Within r2SCAN+rVV10, the band of the Si-O stretch of OH bonded to Hf and Si (one mode per cell) at the reacting site after the step O-HfI3* + H → O-HfI2* + HI (earlier: HfI4 binds at O-H and loses I as HI) on hydroxylated α-cristobalite SiO2(101) (single silanols, 4.9 OH/nm²) (simulation cell of 1.6 nm²) (remark: not checked against measurements; the product may have lower forms; less sure, as it couples to atoms that were held) is found to have an infrared band strength per cell for out-of-plane polarisation of 45 km/mol.